First-principles data

Calculations on [Cd(C₂H₃N₃)₂(H₂O)₄]²⁺(aq) (octahedral, singlet, ligand bound by 2 ring N, protonated at ring N ×2; ligand, in any protonation state: 1,2,4-triazole) with B3LYP-D4/C-PCM with no outer waters yield a shortest bond length from Cd to the ligand's ring N of 2.281 Å, a longest bond length from Cd to the ligand's ring N of 2.309 Å, a shortest bond distance between cadmium and an aqua ligand of 2.368 Å and a greatest cadmium–oxygen bond length to an aqua ligand of 2.416 Å.